Simulation summary

Formula & Symmetry & Functional & ΔH_f [eV per atom] \\
\hline
monoclinic Ga6AlAs6Sb & Cm & GGA-PBEsol & -0.28 \\